DFT results

We ran HSE06 on B1 indium arsenide and found that its Poisson's ratio (Hill average) is 0.316, its longitudinal speed of sound in a polycrystal is 4.051 km/s, its transverse speed of sound in a polycrystal is 2.103 km/s and its elastic Debye temperature is 246.9 K. As measured, InAs (F-43m) has a Poisson's ratio of 0.28 (polycrystal), a longitudinal speed of sound of 4.2 km/s and a transverse speed of sound of 2.35 km/s. As measured, InAs (sphalerite, F-43m) has a Debye temperature of 249 K (0 K).
When hydrogen fluoride (Fm-3m) (under 1.5 GPa) is calculated with r2SCAN+rVV10, the lattice constant a is 3.424 Å, the density is 3.309 g/cm³, the mean distance to the nearest neighbour is 1.712 Å and the mean distance from the F site to its 6 nearest neighbours is 1.712 Å. Measurements on HF (solid, Cmc21) at ambient pressure find a density of 1.663 g/cm³ (solid state).
When K2CdPb (Cmcm) is calculated with PBEsol+D3 (remark: doubtful: it includes the strain energy of another functional's geometry), the formation energy is -0.15 eV per atom.
We ran HSE06 on Cu4InSn2Sb (Pmm2) and found that its volume is 18.6 Å³ per atom.